At the DLPNO-CCSD(T)/CBS//B3LYP-D4 plus ωB97M-V/SMD solvation level, Si cluster model Si(SiH3)2(OH)-H undergoing Si-H oxidation by H2O2 in water (3 extra explicit H2O, [etchant] = 1 M, multistep oxidation pathway) (remark: this method missed its lab check; the change with temperature is unreliable) shows a common logarithm of the transition-state theory (TST) rate per bond per second in 1 molar etchant at 80 °C of -7.5. According to CCSD(T)//ωB97X-D3(BJ), the gas-phase dissociation Al(nPr)Cl2 → AlCl2 + nPr (remark: not checked against measurements) has a D_0 of 3.40 eV.